Simulation summary

compound  space group  case  theory  result
PbV₃  P6₃/mmc  +0.5% (0001) biaxial strain  DFT (r2SCAN)  strain normal to the (0001) plane -0.331 %
Ga5P2As3  I-4m2  -1% uniaxial strain along [100]  DFT (PBE)  electron effective mass 0.05 electron masses